Computed values

crystal	space group	system	theory	DOS within ~0.4 eV of EF [states/eV per atom]
SrGa2	P6/mmm, #191	neutral oxygen interstitial defect, 24-atom cell	PBEsol	0.418